DFT results

At the rev-vdW-DF2 level, the band of the antisymmetric Al-N stretch of NH bonded to three Al (mixed with the skeletal bend at NH bonded to three Al; skeletal bend at Al bonded to F and three N; 7 modes per cell) on AlN(10-10), with one F on each top Al and one H on each top N (simulation cell of 0.9 nm²) shows an intensity-weighted ⟨ν̃_harm⟩ of 643 cm^-1.
According to GGA-PBEsol, the band of the bend of SiH bonded to Cl and two Ge (the higher in wavenumber of 2 such; one mode per cell) at the reacting site before the step Cl* + H* → HCl(g) (with both atoms from the first of two neighbouring top atoms that aren't dimerised (SiH-Cl and SiH-H); each site atom also has an outer H) on otherwise H-covered Ge(001)-2×1, with its top layer of Si (simulation cell of 2.6 nm²) has a harmonic vibrational wavenumber ν̃ of 710 cm^-1.
At the PBEsol at r2SCAN's lattice level, C on O's site next to C on O's site in bixbyite In2O3 in Ia-3 (charge +4, C1 symmetry, local vibrational mode: the 2nd highest of 6 found about its light atoms) (remark: its lab check passed, but had no case like this; further local modes may be missing) shows an ω_harm of 1198 cm^-1.
According to HSE06 at r2SCAN's lattice, a complex of Ga-site Be and H in an interstitial position (Be_Ga–H_i) in beta-gallium oxide (charge +1, at a 4-fold site of Ga, C1 symmetry, local vibrational mode: the 2nd highest of 3, a bend or wag of H across its bond to O) has an ω_harm of 1024 cm^-1.
According to RPBE at r2SCAN's lattice, B on Si's site in beta-Si3N4 in P63/m (charge 0, Cs symmetry, local vibrational mode: the 2nd highest of 2, in a phonon gap) (remark: its lab check passed, but had no case like this) has a harmonic vibrational frequency (84-site supercell, single k-point) of 818 cm^-1.
At the PBEsol at r2SCAN's lattice level, a complex of Ga-site Ca and H in an interstitial position (Ca_Ga–H_i) in GaN (gallium nitride) (charge 0, Cs symmetry, local vibrational mode: the highest of 4, mainly a stretch of N-H) shows an ω_harm of 3253 cm^-1.
At the rev-vdW-DF2 level, the band of the O-H stretch of weakly hydrogen-bonded OH bonded to Si (one mode per cell) on SiO2(101) (α-cristobalite) terminated by 2.4 OH and 2.4 trimethylsilyloxy groups per nm² (simulation cell of 1.6 nm²) (remark: such values missed their lab check in r2SCAN+rVV10; one of several forms of this termination) shows a harmonic vibrational wavenumber ν̃ of 3665 cm^-1.
At the rev-vdW-DF2 level, the band of the bend of OH bonded to Hf and three Mg (the higher in wavenumber of 2 such; one mode per cell) at the reacting site after the step O-H* + HfCl4 → O-HfCl3* + HCl on hydroxylated MgO(111), with 13.1 bridging OH per nm² (simulation cell of 0.9 nm²) (remark: such values missed their lab check in r2SCAN+rVV10; the product may have lower forms) shows a harmonic vibrational wavenumber ν̃ of 870 cm^-1.
According to GGA-PBEsol, the band of the symmetric C-H stretch of CH3 bonded to N (one mode per cell) at the reacting site after the step Si-H* + Hf(NEtMe)4 → Si-NEtMe* + HfH(NEtMe)3 on H/Si(100)-(2×1) at 1 ML coverage (one H on each dimerized Si) (simulation cell of 1.2 nm²) (remark: the product may have lower forms) has a harmonic vibrational wavenumber ν̃ of 2884 cm^-1.
According to GGA-PBEsol, the band of the bend of OH bonded to two Hf and Mo (the higher in wavenumber of 2 such; one mode per cell) at the reacting site after the step Mo(CO)6 → Mo(CO)5* + CO on hydroxylated monoclinic HfO2(-111), with 2.3 terminal OH and 2.3 bridging OH per nm² (1.3 nm² cell) (remark: such values missed their lab check in r2SCAN+rVV10; the product may have lower forms) has a harmonic vibrational wavenumber ν̃ of 1299 cm^-1.
At the RPBE at r2SCAN's lattice level, H in an interstitial position (H_i) in anatase (titanium dioxide) (charge +1, Cs symmetry, local vibrational mode: the 2nd highest of 2, a bend or wag of H across its bond to O) (remark: may lie within the host's longitudinal optical band) shows an ω_harm of 910 cm^-1.
At the PBEsol at r2SCAN's lattice level, a complex of a vacancy on the Zr sublattice and H in an interstitial position (V_Zr–H_i) in monoclinic HfZrO4 (HZO) in Pc, monoclinic (polar orthorhombic phase, Hf and Zr in alternate (001) planes, charge -1, C1 symmetry, local vibrational mode: the 2nd highest of 3, a bend or wag of H across its bond to O) shows an ω_harm of 1001 cm^-1.
At the PBEsol at r2SCAN's lattice level, Be on Ga's site in zinc-blende GaAs in F-43m (charge -1, Td symmetry, local vibrational mode: the only one, 3-fold degenerate) shows a harmonic vibrational frequency (64-site supercell, single k-point) of 476 cm^-1.
According to rev-vdW-DF2, the band of the rock of SiH2 bonded to two Si (mixed with the wag of H bonded to two Si; motion of the slab's own bonds; the higher in wavenumber of 2 such; one mode per cell) at the reacting site after the step Si2H6(g) → Si2H5* + H* (at the two atoms of one dimer (bare Si and bare Si)) on clean Si0.75Ge0.25(001)-2×1 (simulation cell of 2.4 nm²) (remark: the product may have lower forms) has a harmonic vibrational wavenumber ν̃ of 474 cm^-1.
At the HSE06 at r2SCAN's lattice level, a complex of O in an interstitial position and O in an interstitial position (O_i–O_i) in 4H-silicon carbide (4H polytype, charge 0, Cs symmetry, local vibrational mode: the 2nd highest of 4) shows an ω_harm of 1139 cm^-1.
According to ωB97X-D3(BJ), gaseous BCl2⁻ (singlet, anion of: boron dichloride) has a harmonic frequency ω_1 (of 3 modes, lowest first) of 259 cm^-1, a harmonic frequency ω_2 (of 3 modes, lowest first) of 518 cm^-1 and a harmonic frequency ω_3 (of 3 modes, lowest first) of 544 cm^-1.
At the HSE06 at r2SCAN's lattice level, a complex of O-site N and a vacancy on the La sublattice (NO–VLa) in rhombohedral perovskite lanthanum aluminate (charge +2, C1 symmetry, local vibrational mode: the 3rd highest of 3 found about its light atoms) (remark: its lab check passed, but had no case like this; the structure may be metastable in r2SCAN; further local modes may be missing) shows an ω_harm of 920 cm^-1.
At the ωB97X-D3(BJ) level, gaseous PI3 (name: phosphorus triiodide) shows a harmonic frequency ω_1 (of 6 modes, lowest first) of 82 cm^-1, a harmonic frequency ω_2 (of 6 modes, lowest first) of 82 cm^-1, a harmonic frequency ω_3 (of 6 modes, lowest first) of 118 cm^-1, a harmonic frequency ω_4 (of 6 modes, lowest first) of 349 cm^-1, a harmonic frequency ω_5 (of 6 modes, lowest first) of 383 cm^-1 and a harmonic frequency ω_6 (of 6 modes, lowest first) of 383 cm^-1.
At the ωB97X-D3(BJ) level, gaseous HfFCl2⁻ (singlet, anion of: dichlorofluorohafnium) shows a harmonic frequency ω_1 (of 6 modes, lowest first) of 53 cm^-1, a harmonic frequency ω_2 (of 6 modes, lowest first) of 79 cm^-1, a harmonic frequency ω_3 (of 6 modes, lowest first) of 108 cm^-1, a harmonic frequency ω_4 (of 6 modes, lowest first) of 317 cm^-1, a harmonic frequency ω_5 (of 6 modes, lowest first) of 327 cm^-1 and a harmonic frequency ω_6 (of 6 modes, lowest first) of 589 cm^-1.
At the r2SCAN+rVV10 level, the band of the Zn-F stretch of F bonded to two Zn (mixed with the antisymmetric Zn-F stretch of F bonded to two Zn; antisymmetric Zn-F stretch of F bonded to three Zn; one mode per cell) on fluorinated wurtzite ZnO(10-10), with 11.9 F per nm² (simulation cell of 1.3 nm²) (remark: such values missed their lab check in r2SCAN+rVV10) shows a harmonic vibrational wavenumber ν̃ of 408 cm^-1.
According to ωB97X-D3(BJ), gaseous Au(OH)⁺ (doublet, cation of: hydroxogold) has a harmonic frequency ω_1 (of 3 modes, lowest first) of 342 cm^-1, a harmonic frequency ω_2 (of 3 modes, lowest first) of 725 cm^-1 and a harmonic frequency ω_3 (of 3 modes, lowest first) of 3639 cm^-1.
At the ωB97X-D3(BJ) level, gaseous InFCl2⁺ (doublet, cation of: dichlorofluoroindium) shows a harmonic frequency ω_1 (of 6 modes, lowest first) of 66 cm^-1, a harmonic frequency ω_2 (of 6 modes, lowest first) of 105 cm^-1, a harmonic frequency ω_3 (of 6 modes, lowest first) of 186 cm^-1, a harmonic frequency ω_4 (of 6 modes, lowest first) of 259 cm^-1, a harmonic frequency ω_5 (of 6 modes, lowest first) of 389 cm^-1 and a harmonic frequency ω_6 (of 6 modes, lowest first) of 707 cm^-1.
At the r2SCAN+rVV10 level, the band of the skeletal bend at Ru bonded to C and 9 Ru (mixed with the skeletal bend at CH2 bonded to C and three Ru; antisymmetric Ru-C stretch of CH2 bonded to C and three Ru; one mode per cell) at the reacting site before the step Et* + H* → C2H6 (earlier: C2H6 dissociates at a bond to H) on bare Ru(0001) surface (simulation cell of 1.0 nm²) (remark: such values missed their lab check in r2SCAN+rVV10) shows a harmonic vibrational wavenumber ν̃ of 332 cm^-1 and a harmonic frequency ω of the deuterated analog (D for H) of 281 cm^-1.
According to r2SCAN+rVV10, the band of the bend of OH bonded to two Al (the 2nd highest in wavenumber of 3 such; 2 modes per cell) at the reacting site after the step O-H* + SiMe3(NMe2) → O-SiMe3* + HNMe2 on hydroxylated α-Al2O3(0001), with 15.3 bridging OH per nm² (1.4 nm² cell) (remark: such values missed their lab check in r2SCAN+rVV10; the product may have lower forms; less sure, as it couples to atoms that were held) has an intensity-weighted ⟨ν̃_harm⟩ of 830 cm^-1 and a harmonic frequency ω of the deuterated analog (D for H) of 657 cm^-1.